DFT results

Calculations on a regular O atom (as a self-trapping site) near the interface of SiO2 on Si3N4 (interface 1, depth 2.5 Å into a-SiO₂, 2 silicon neighbors) with HISS (remark: one site in one model; shallow levels aren't counted) yield a stable defect charge from VBM to CBM of amorphous Si₃N₄ of 0.00 e.